Calculated properties

DFT (PBE) predicts that ReO3-type WO3 (-1.2% [111] uniaxial strain) (remark: without LO-TO splitting) has a highest optical phonon frequency at Γ of 561 cm-1.

MACE-MPA-0 (machine-learned potential) gives Si5C4Ge (P3m1) (remark: without LO-TO splitting) a highest optical phonon frequency at Γ of 834 cm-1.

r2SCAN meta-GGA gives BaSrHf2O6 (Imm2) (at 20 GPa) (remark: without LO-TO splitting) a highest optical phonon frequency at Γ of 917 cm-1.

MACE-MPA-0 (machine-learned potential) gives Ni2PdCoSi8 (Cm) (remark: without LO-TO splitting) a highest optical phonon frequency at Γ of 342 cm-1.